Computed values

Crystal, System, Functional, Remark, "per-cell gain in infrared absorption intensity, given as that of one equally tall line [km/mol]"
hydroxyl-covered (0001) face of alpha-Al2O3 with 15.3 bridged OH groups/nm², "gain peak (mostly the O-H stretch of weakly hydrogen-bonded OH bonded to two Al) in the infrared difference spectrum (after less before, reacting groups only, field normal to the surface, 20 cm-1 line width) of the step O-H* + SiH2Cl2 → O-SiH2Cl* + HCl, simulation cell of 1.4 nm²", r2SCAN+rVV10, not checked against measurements; the product may have lower forms, 120
"AlN(10-10), with one NH2 on each top Al and one H on each top N", "gain peak (mostly the antisymmetric N-H stretch of hydrogen-bonded NH2 bonded to Al) in the infrared difference spectrum (after less before, reacting groups only, field normal to the surface, 20 cm-1 line width) of the step N-H* + Hf(NMe2)4 → N-Hf(NMe2)3* + HNMe2, 0.9 nm² cell", r2SCAN+rVV10, not checked against measurements; noisy force constants; the product may have lower forms, 5.2
adsorbate-free β-Si3N4(0001) surface, "gain peak (mostly the symmetric C-H stretch of CH3 bonded to N) in the infrared difference spectrum (after less before, reacting groups only, field normal to the surface, 20 cm-1 line width) of the step Hf(NEtMe)4 → Hf(NEtMe)3* + NEtMe*, simulation cell of 1.5 nm²", r2SCAN+rVV10, not checked against measurements; the product may have lower forms, 39
"Si(110), with one H on each top Si atom", "gain peak (mostly the antisymmetric deformation of CH3 bonded to Si) in the infrared difference spectrum (after less before, reacting groups only, field normal to the surface, 20 cm-1 line width) of the step Si-H* + SiMe3(NMe2) → Si-SiMe3* + HNMe2, 1.3 nm² cell", r2SCAN+rVV10, "not checked against measurements; this method's intensities are noisy on Si and Ge, and weak ones by twofold or more; the product may have lower forms", 3.1
α-cristobalite SiO2(101) surface with 4.9 single silanol groups per nm², "gain peak (mostly the Si-H stretch of SiH2 bonded to two O; the higher in wavenumber of 2 such) in the infrared difference spectrum (after less before, reacting groups only, field normal to the surface, 20 cm-1 line width) of the step O-SiH3* + H2O → O-SiH2(OH)* + H2 (earlier: SiH3(NiPr2) binds at O-H and loses NiPr2 as HNiPr2), simulation cell of 1.6 nm²", r2SCAN+rVV10, not checked against measurements; the product may have lower forms, 19
clean Si0.75Ge0.25(001)-2×1, "gain peak (mostly the Si-H stretch of SiH bonded to Ge and two Si) in the infrared difference spectrum (after less before, reacting groups only, field normal to the surface, 20 cm-1 line width) of the step SiH2Cl2(g) → SiHCl2* + H* (at the two atoms of one dimer (bare Si and bare Si)), 2.4 nm² cell", r2SCAN+rVV10, "not checked against measurements; this method's intensities are noisy on Si and Ge, and weak ones by twofold or more; the product may have lower forms", 7.3
Ge(001)-2×1 with adsorbed H on all spectator sites, "gain peak (mostly the symmetric Si-H stretch of SiH3 bonded to Ge) in the infrared difference spectrum (after less before, reacting groups only, field normal to the surface, 20 cm-1 line width) of the step Si2H6(g) → SiH3* + SiH3* (at the two atoms of one dimer (bare Ge and bare Ge)), simulation cell of 2.6 nm²", r2SCAN+rVV10, "not checked against measurements; this method's intensities are noisy on Si and Ge, and weak ones by twofold or more; the product may have lower forms", 42
"hydroxylated monoclinic HfO2(-111), with 2.3 terminal OH and 2.3 bridging OH per nm²", "gain peak (mostly the wag of CH2 bonded to C and Zn) in the infrared difference spectrum (after less before, reacting groups only, field normal to the surface, 20 cm-1 line width) of the step O-H* + ZnEt2 → O-ZnEt* + C2H6, 1.3 nm² cell", r2SCAN+rVV10, not checked against measurements; the product may have lower forms, 1.4